DFT results

Mg substituting for Ni at the Σ9 (221)[1-10] symmetric tilt grain boundary in CsCl-type NiAl, 1.35 solute atoms per nm² | r2SCAN (remark: not checked against measurements; a lower structure may exist) | ΔE_seg, most stable site, referenced to the like site in bulk NiAl (negative for binding): -0.63 eV